| compound | space group | functional | remark | alloy formation enthalpy from the Fm-3m parent compounds BaS and BaO [meV/atom] |
|---|---|---|---|---|
| Ba<sub>4</sub>SO<sub>3</sub> | Pm-3m, no. 221 | PBEsol | doubtful: the cell and its end members may not have kept one structure | 193.1 |